| Crystal | Symmetry | Case | Functional | Remark | Result |
|---|---|---|---|---|---|
| atomic B on the Si-terminated MnP-type RhSi(011) surface | - | cell convention b < a < c, B, 1.3 nm⁻², minimum-energy site | RPBE on rescaled rev-vdW-DF2 geometries | the same calculation in rev-vdW-DF2 missed its lab check on pure metals | adsorption energy of B relative to gas-phase BH3 − 3/2 H2 (negative = exothermic) 0.20 eV |
| OH-covered monoclinic HfO2(-111) (2.3 terminal OH nm⁻², 2.3 bridging OH nm⁻²) | - | band of the symmetric Hf-O stretch of OH bonded to two Hf (mixed with the bend of OH bonded to two Hf; one mode per cell) at the reacting site after the step OH* + MeSO3H → O3SMe* + H2O, slab model with a cell area of 1.3 nm² | r2SCAN+rVV10 | the product may have lower forms | average interatomic distance in the bonds that stretch 2.136 Å; k_∥ (Cartesian, interatomic, along the bond) 6.0 eV/Å² |
| hydroxylated (0001) surface of hexagonal La2O3 with 10.0 OH groups per nm² | - | reaction OH* + tBuOH → OtBu* + H2O (surface group's replacement), 1.20 nm² simulation cell | RPBE//r2SCAN+rVV10 | not checked against measurements; the product isn't quite the equation's | reaction energy from separated reactants to separated products 0.71 eV; reaction energy ΔE, separated reactants → adsorbed products (before desorption) 0.27 eV; product desorption energy 0.44 eV |
| amorphous InGaZnO_x (In/Ga/Zn molar ratio 4/1/1) | - | O atom (bonded to 2 In and 1 Ga at 1.99 to 2.09 Å), defect-free, melt-quenched sample 5 | r2SCAN with semicore states | such values missed their lab check; a learned potential made the glass | C_Q(¹⁷O) 6.11 MHz |
| NW | No. 221 | niobium interstitial | optB86b-vdW on r2SCAN geometries | not checked against measurements | dissolution energy of Nb, referenced to bulk Nb -0.96 eV |
| (0001) surface of β-Si3N4 with OH and NH coverages of 6.0 and 6.0 nm⁻² | - | C atom (in C2H5Zn; bonded to 3 H and C) of the adsorbed product of the step O-H* + ZnEt2 → O-ZnEt* + C2H6, at a coverage of 0.67/nm² | HSE06 ΔSCF on r2SCAN+rVV10 geometries | not checked against measurements; the surface is metastable, as it has a lower form; the product may have lower forms | carbon 1s binding-energy shift relative to gas-phase Zn(C2H5)2 C bonded to 3 H and C -0.34 eV |
| amorphous In-Zn oxide (In:Zn = 5:1) | - | O atom (bonded to 3 In; to 4 In without the defect; 2.61 Å from the defect) at an O vacancy holding one H (charge +1; as H on metal; the missing O was bonded to 3 In; nearest metals In at 1.9 Å, In at 2.0 Å, In at 2.1 Å, In at 3.6 Å and In at 3.7 Å) | HSE06 on r2SCAN geometries | such values missed their lab check; a learned potential made the glass | C_Q(¹⁷O) 4.43 MHz |
| AlSc | No. 221 | vacancy-mediated migration of potassium, substituting for Al, as a complex with a vacant Al site | RPBE on r2SCAN geometries | the same calculation in r2SCAN missed its lab check; the whole cell distorts, so it may depend on the cell's size | Q at fixed vacancy concentration 2.07 eV |
| wet-chemical Si-H bond oxidation by aqueous H2SO5 in a Si(SiH3)2(OH)-H cluster representing silicon | - | stepwise oxidation mechanism, with 3 additional explicit waters, etchant as a preformed complex at 1 M | PBE0-D3(BJ)/SMD//B3LYP-D4 | this method missed its lab check | Gibbs energy change ΔG for forming the prereaction complex from the separated reactants at 25 °C 14.2 kJ/mol; G_rel of the 1st TS (Si–O formation with 2-fold H transfer, 25 °C, separated reactants as reference) 64.3 kJ/mol; G_rel of the intermediate (adduct, 25 °C, separated reactants as reference) 39.7 kJ/mol; free energy of the second transition state with respect to the isolated reactants, H–O bond making, Si–H bond breaking, O–O bond breaking and 2 H transfers, 25 °C 104.1 kJ/mol; relative Gibbs energy of the post-reaction complex (25 °C, separated reactants as zero) -429.7 kJ/mol |
| Ir(MeCp)(chd) adsorbed on Ir(211) precovered with 5.5 H per nm² | - | 1.82 nm² cell, chd: 1,3-cyclohexadiene | optB88-vdW//rev-vdW-DF2 | the same calculation in rev-vdW-DF2 missed its lab check on clean surfaces; an adsorbate's ring lies on the surface, and has nearly left its metal; an adsorbed state may be short-lived | ΔΔE_ads vs. clean surface (positive = weaker binding) 1.35 eV |
| BF3 adsorbed on NH2/NH3-terminated GaN(0001), 3 NH2 and 1 NH3 per 4 top Ga atoms | - | molecular adsorbate, areal density 0.95 nm⁻² | ωB97M-V//r2SCAN+rVV10 | not checked against measurements; the slab has an unscreened polarization field | adsorption energy (negative if bound) -1.10 eV |
| dissociation of adsorbed HCOOH into adsorbed HCOO and H on CO-precovered Ru(0001) (5.9 CO per nm²) | - | periodic surface cell of 1.02 square nanometres | RPBE//rev-vdW-DF2 | any barrier to entering the layer is left out | apparent activation energy relative to the gas-phase reactant 0.51 eV |
| GaP | - | substitutional copper impurity at the gallium site, charge -1, spin 1/2, about C1 symmetry, nucleus: P with 1 Cu at 2.30 Å and 3 Ga at 2.34 to 2.36 Å, 2.3 Å from the atom with the most spin | PBEsol on HSE06 geometries | - | site spin magnetisation (Voronoi-cell integration) 0.165 electrons |
| amorphous Ga-Zn oxide (Ga:Zn = 2:1) | - | Zn atom (bonded to 4 O; 2.52 Å from the defect) at interstitial H (charge -1; as a hydroxyl; nearest metals Ga at 2.5 Å, Zn at 2.5 Å, Ga at 2.5 Å, Ga at 2.7 Å and Ga at 2.8 Å) | LAK on r2SCAN geometries | such values missed their lab check; a learned potential made the glass; metals trap two of the electrons | ⁶⁷Zn quadrupolar coupling constant C_Q -13.5 MHz |
| polar orthorhombic (Pca21) HfO2 with Sr on 3.12% of the cation sites and Nb on 6.25% of the cation sites | - | stress-free, one quasi-random Hf29Nb2SrO64 cell, uniform polarization reversal through the tetragonal structure | DFT (PBEsol) | the same calculation in r2SCAN+rVV10 missed its lab check; real films switch at far lower fields | forward intrinsic coercive field (maximum-slope estimate from the switching path) 15.5 MV/cm; ideal coercive field from the steepest point of the switching energy profile, backward 14.9 MV/cm |
| AlN | - | substitutional oxygen impurity at the nitrogen site next to a substitutional silicon impurity at the aluminum site, charge -1, spin 1/2, about Cs symmetry, nucleus: O with 3 Al at 1.75 to 1.82 Å, part of the defect, 2.73 Å from the atom with the most spin | HSE06 hybrid DFT | - | smallest-magnitude principal value of the ¹⁷O hyperfine tensor -1.06 MHz; intermediate-magnitude principal value of the ¹⁷O hyperfine tensor 9.59 MHz; principal component of A(¹⁷O) with the largest absolute value 11.6 MHz; core-polarization contribution to the ¹⁷O isotropic hyperfine coupling constant 2.26 MHz |
| H interstitial in amorphous Ga-Zn-O (Ga:Zn = 1:2) | - | realization no. 3 of the 156-atom cell, electron chemical potential at the CBM, atomic reference ½H2 | HISS | a learned potential made the glass; not checked against measurements | formation energy E_f at the most favorable site for OH with two neighboring trapped electrons at charge -1 -0.02 eV |
| (101) surface of α-cristobalite SiO2 with a single-silanol density of 4.9 nm⁻² | - | surface O atom (bonded to H and Si, and to Zr of the adsorbate; level with the adsorbate-free surface's top heavy atom) beside intact adsorbed Zr(OiPr)4, at a coverage of 0.61/nm² | HSE06 ΔSCF on r2SCAN+rVV10 geometries | its lab check passed, but had no case like this; at best metastable, as a reacted form is lower | BE(O 1s) relative to E_vac of the surface prior to adsorption (single-line experimental calibration) 538.78 eV; O 1s CLS relative to the substrate component 0.83 eV |
| single Mg adatom at a triangular-microfacet step edge (B step) on the (111) face of Cu | - | - | transition-state theory on r2SCAN+rVV10 | this method missed its lab check on barriers; only a scale, as the barrier is under 3 kT | hopping rate per path along the step edge, at its foot, at 400 °C 1.4e+11 s⁻¹ |
| a-GaZnO (Ga:Zn = 5:1) | - | O atom (bonded to 2 Ga and 1 Zn; 2.72 Å from the defect) at interstitial H (charge -1; as H on metal; nearest metals Ga at 1.5 Å, Zn at 2.1 Å, Ga at 2.5 Å, Ga at 2.8 Å and Ga at 2.9 Å) | r2SCAN meta-GGA | such values missed their lab check; a learned potential made the glass; usually not the lowest form at this charge | C_Q(¹⁷O) 5.40 MHz; η_Q 0.16 |
| a-InGaO (In:Ga = 3:1) | - | O atom (bonded to 4 In; 3.43 Å from the defect) at an O vacancy (charge +2; the missing O was bonded to 4 In; nearest metals In at 2.1 Å, In at 2.2 Å, In at 2.4 Å, In at 2.6 Å and In at 3.5 Å) | r2SCAN meta-GGA | not checked against measurements; a learned potential made the glass; the structure isn't a minimum in HSE06; without the cell's charged background, about 0.2 eV higher per unit of positive charge; with the core hole its sign may differ | initial-state O 1s binding energy relative to the average for oxygen in the defect-free film -0.14 eV; initial-state contribution to the O 1s binding energy shift, referenced to the same atom with no defect present -0.03 eV |
| INT1 for aqueous HF2⁻/NH4⁺-mediated Si–N cleavage in Si(CH3)(OH)2–NHSiH3 (SiCN cluster model) | - | 3 further explicit waters, etchant at 1 mol/L, its parts already together, associative path; at this point: adduct | B3LYP-D4/C-PCM | - | Si–N_LG distance (LG: leaving group) 1.739 Å; d(Si–F) of the new bond 1.796 Å; angle of the new bond relative to the bond to the leaving group 88 deg |
| amorphous Si2N2O terminated with 1.7 NH2, 3.4 OH and 3.4 NH groups per nm² | - | etch step (*N)(*O)2SiF + HF(g) → (*O)2SiF2 + *NH (HF breaking the Si-N back bond), reacting Si with initial Si–F 1.59 Å, Si–O 1.62 and 1.62 Å and Si–N 1.70 Å, 1.70 Å bond cleaved, 1.18 nm² supercell | HSE06-D3(BJ)//r2SCAN+rVV10 | one patch of a glass that a learned potential made; one site of one small amorphous model; the surface is metastable, as it has a lower form | calculated gap between the highest occupied and lowest unoccupied levels of the thin slab before reaction, including surface states 5.28 eV; slab HOMO energy vs. vacuum before the reaction step -6.67 eV; E_LUMO (slab, before reaction, vs. vacuum) -1.39 eV |
| the aqueous cleavage of the Si-C bond of Si(OH)2-CH2 in the ring Si(OH)2CH2(SiH2CH2) (a cluster model of SiC or SiCO) by OH⁻ | - | 3 further explicit waters, etchant at 1 mol/L, associative path | ωB97M-V/SMD//B3LYP-D4 | this method missed its lab check | reactant complex (RC) electronic energy relative to infinitely separated reactants -80.5 kJ/mol; electronic energy change from the separated reactants to the first transition state (forming the Si-O bond) -30.2 kJ/mol; electronic energy of the intermediate (IM, adduct) relative to the separated-reactant asymptote -56.5 kJ/mol; relative electronic energy of transition state 2 (Si-C scission and H transfer, separated reactants as zero) -35.2 kJ/mol; electronic energy of the post-reaction complex with respect to the separated reactants -239.2 kJ/mol |